DFT results

- gallium(III) nitride, S–vacancy defect pair (SN–VN), Cs-symmetric defect, net charge 0: r²SCAN (remark: the structure may be metastable in r2SCAN) interatomic distance d_S–Ga from the defect S, averaged over 3 adjacent Ga atoms 2.276 Å, total spin moment m_spin 0 μB